Q: What does DFT-r2SCAN give for Ti9SnO20 (No. 12)?
A: The net magnetic moment is 0.00 μB per atom.

Q: What does r²SCAN+rVV10 give for PdSbAs (P213)?
A: The net magnetic moment is 0.00 μB per atom.

Task: estimate the DFT-r2SCAN result for Zr3In (No. 194).
Answer: net magnetic moment 0.00 μB per atom

Q: What does r²SCAN+D4 give for SiAs4Te7 (No. 164)?
A: The net magnetic moment is 0.00 μB per atom.

Q: What does DFT-r2SCAN give for Sc4Zn (No. 139) (remark: the magnetic order is undecided)?
A: The net magnetic moment is 0.55 μB per atom.

Task: estimate the DFT-r2SCAN result for NaGaGe2O6 (C2/c).
Answer: net magnetic moment 0.00 μB per atom

Q: What does DFT-r2SCAN give for Sr2Ca(BO3)2 (No. 12)?
A: The net magnetic moment is 0.00 μB per atom.

Q: What does r²SCAN+U give for CaCrF6 (No. 148) (remark: the magnetic order is undecided)?
A: The net magnetic moment is 0.25 μB per atom.

Q: What does r²SCAN+rVV10 give for ordered SnTe0.5S0.5 (No. 6)?
A: The net magnetic moment is 0.00 μB per atom.

Q: What does r²SCAN+rVV10 give for YPt7Si2 (No. 139)?
A: The net magnetic moment is 0.00 μB per atom.

Q: What does DFT-r2SCAN give for Sr3ZnNb2O9 (P-3m1)?
A: The net magnetic moment is 0.00 μB per atom.

Task: estimate the DFT-r2SCAN result for Mg3ZnGa3 (No. 12).
Answer: net magnetic moment 0.00 μB per atom

Q: What does DFT-PBEsol give for ScNi (No. 221)?
A: The net magnetic moment is 0.00 μB per atom.

Q: What does DFT-r2SCAN give for Ca2Ta2O7 (No. 12)?
A: The net magnetic moment is 0.00 μB per atom.

Task: estimate the r²SCAN+rVV10 result for SrPrCuSe3 (Pnma) (remark: 4f moments left out).
Answer: net magnetic moment 0.00 μB per atom

Task: estimate the revTPSS result for ZrNb2C3 (No. 71).
Answer: net magnetic moment 0.00 μB per atom

Task: estimate the r²SCAN+rVV10 result for Y3SnC (Pm-3m).
Answer: net magnetic moment 0.00 μB per atom

Task: estimate the DFT-r2SCAN result for FeIr8 (I4/mmm).
Answer: net magnetic moment 0.20 μB per atom

Q: What does DFT-r2SCAN give for C15 CaAl2 (Fd-3m)?
A: The net magnetic moment is 0.00 μB per atom.

Task: estimate the DFT-HSE06 result for Mg4As2O9 (No. 165).
Answer: net magnetic moment 0.00 μB per atom

Q: What does DFT-r2SCAN give for Fe2Co2Ge (No. 166)?
A: The net magnetic moment is 1.72 μB per atom.

Q: What does r²SCAN+rVV10 give for AgCd2AlSe2S2 (No. 8)?
A: The net magnetic moment is 0.00 μB per atom.

Q: What does DFT-r2SCAN give for Mn2Fe3Ge (P63/mmc) (remark: the magnetic order is undecided)?
A: The net magnetic moment is 2.40 μB per atom.

Q: What does r²SCAN+rVV10 give for V (Pm-3n) (remark: the magnetic order is undecided)?
A: The net magnetic moment is 0.00 μB per atom.

Q: What does DFT-HSE06 give for AgCuInGaTe4 (No. 82)?
A: The net magnetic moment is 0.00 μB per atom.

Q: What does DFT-r2SCAN give for ordered BaHf0.75Ti0.25O3 (No. 123)?
A: The net magnetic moment is 0.00 μB per atom.

Q: What does DFT-r2SCAN give for YZr3N4 (No. 166)?
A: The net magnetic moment is 0.00 μB per atom.

Task: estimate the DFT-r2SCAN result for Nb3P (No. 82).
Answer: net magnetic moment 0.00 μB per atom

Task: estimate the DFT-HSE06 result for Ca5Sn2As6 (Pbam).
Answer: net magnetic moment 0.00 μB per atom

Task: estimate the DFT-r2SCAN result for G-phase V6Ni16Si7.
Answer: net magnetic moment 0.12 μB per atom

Task: estimate the DFT-r2SCAN result for Nd5AsS5 (No. 12) (remark: 4f moments left out).
Answer: net magnetic moment 0.00 μB per atom

Q: What does r²SCAN+rVV10 give for rutile TiO2 (No. 136)?
A: The net magnetic moment is 0.00 μB per atom.